DFT results

Formula; Symmetry; System; Method; Remark; Substitution energy [eV]
Ba2CaAu; P4/mmm; Zn substituting for Au, 1 in 8; PET-OMat-S (machine-learned potential); -; 1.08
ilmenite NiTiO3; R-3; N incorporated on the O sublattice (N(O)), 1 in 24; PBEsol; not the ground state; 3.66
MgPd7Te2; Fmmm; S substituting for Te, 1 in 6; r²SCAN; -; 0.49
LiLa2FeO6; R-3; Ga incorporated on the Fe sublattice (Ga(Fe)), 1 in 4; N12; "not the ground state; doubtful"; 1.25